The (001) surface of NaI (space group Fm-3m) (12.8 Å film) was studied in GGA-PBEsol, where its electron affinity (EA) equals 2.25 eV. Experiment gives NaI (Fm-3m) an electron affinity of 1.5 eV.